Compound	Symmetry	System	Method	Cell volume per atom [Å^3/atom]
CmFeB	P4/nmm	-	DFT-r2SCAN	16.1
Ru4ZnSi3	P4/nbm	no spin	DFT-r2SCAN	12.6
RuB	P63/mmc	-	DFT-r2SCAN	10.1
LN-type ZnTiO3	-	-	r2SCAN+rVV10	10.2
TaNb6Cd7	Amm2	-	DFT-r2SCAN	19.9
TlTiS2	P6_3/mmc	-	DFT-r2SCAN	22.8
Li2Mg3Be12SiN12	P-31m	-	DFT-HSE06	7.1
NaLi11Ag6BiSb5	Pmm2	-	DFT-r2SCAN	18.7
ScAl3N4	Amm2	-	DFT-r2SCAN	11.4
PrTa2Si2C	P4/mmm	-	DFT-r2SCAN	17.3
Al3Ge2Sb2	R3	-	DFT-r2SCAN	26.8
Ni4(SeO3)2ClF3	Pc	-	DFT-r2SCAN	12.4
GeOsS	Pmn2_1	-	r2SCAN+rVV10	15.9
BeAl3As3Se	Pmn2_1	-	HSEsol	21.0
AcTa2O6	P4/mmm	-	DFT-r2SCAN	14.2
MoB2S4	P6_3/mmc	-	r2SCAN+rVV10	15.5
Be6Si5O12	I-43m	-	DFT-r2SCAN	9.9
CuBeSi3As5	P1	-	DFT-r2SCAN	19.9
Mn5H2F8	C2/m	-	r2SCAN+U	13.1
Ba4HgSi	I4	-	DFT-PBEsol	40.3
KNaTaWO6	P4bm	-	DFT-r2SCAN	12.2
Tl3InTeSe3	Cm	-	r2SCAN+rVV10	29.4
Sc4HfN5	Immm	-	DFT-r2SCAN	11.4
Sr2PrY2As4Br	R-3m	-	r2SCAN+rVV10	28.0